{"formula": "cubic AsB", "case": "Au substituting for B", "xc": "HSE", "ZPL for capture of a valence-band hole (initial charge state -1) [eV]": 0.92, "lattice relaxation energy for hole capture by the -1 charge state [eV]": 0.10, "avg. phonon energy (h⁺ capture at q = -1) [meV]": 67, "lower bound on the Huang–Rhys factor S for hole capture in charge state -1": 1.5, "classical barrier for nonradiative hole capture in charge state -1 [eV]": 1.64, "PL peak position for radiative hole capture by the -1 charge state [eV]": 0.82}
{"formula": "hexagonal GeO2", "case": "Al–Y complex (Al(Ge)–Y(Ge)), charge -1, spin 1/2, about C1 symmetry, nucleus: Al with 4 O at 1.72 to 1.81 Å, part of the defect, 1.81 Å from the atom with the most spin", "xc": "PBEsol on HSE06 geometries", "remark": "the isotropic part lacks core polarization", "²⁷Al Fermi contact coupling A_iso [MHz]": -28.8, "²⁷Al anisotropic hyperfine constant b (A∥ = a + 2b) [MHz]": 0.86}
{"formula": "near-interface Si vacancy in SiO2/Si(111)", "case": "0.7 Å into the Si from interface 2, at a site bonded to 1 O + 3 Si, Fermi level at the VBM of Si, against Si", "xc": "HSE", "remark": "one site in one model; not checked against measurements", "defect formation energy in charge state +1 [eV]": 3.54, "defect formation energy in charge state -1 [eV]": 4.37, "defect formation energy in charge state -2 [eV]": 5.71}
{"formula": "amorphous Ga-Zn mixed oxide with a molar Ga-to-Zn ratio of 1:1", "case": "O atom (bonded to 1 Ga and 3 Zn at 1.82 to 2.13 Å), defect-free, melt-quenched sample 5", "xc": "r²SCAN", "remark": "such values missed their lab check; a learned potential made the glass; the sign means little, as η is near 1", "NQCC C_Q for ¹⁷O [MHz]": 1.05, "electric field gradient asymmetry parameter": 0.93}